First-principles data

Within r2SCAN+rVV10, the etch step (*N)2SiF2 + HF(g) + H2O(g) → (*N)SiF3 + *NH + H2O(g) (HF breaking the Si-N back bond, with H2O as the proton's relay; once the site has reacted with 1 HF) on a-Si3N4 (4.3 F nm⁻², 4.3 NH nm⁻²) (1.16 nm² slab cell, reaction at the Si with starting bonds of 1.58 and 1.58 Å to F and 1.72 and 1.74 Å to N, of which the 1.72 Å one is cleaved) (remark: not checked against measurements; its edge-sharing tetrahedra may be unusually reactive; one patch of a glass that a learned potential made; one site of one small amorphous model; the surface is metastable, as it has a lower form) is found to have a ΔE_rxn with reactants and products at infinite separation of -1.09 eV and a reaction energy before product desorption (relative to isolated reactants) of -1.60 eV. Within HSE06-D3(BJ)//r2SCAN+rVV10, the reaction PH2* + H* → PH* + H2(g) (elimination from an adsorbed fragment; the group's H leaves with the other site's H) at the two atoms of one dimer (Ge-PH2 and Ge-H) on otherwise H-terminated Si(001)-(2×1) (2.36 nm² slab cell) (remark: not checked against measurements) is found to have an E_rxn to the isolated products, best site sampled of 1.19 eV.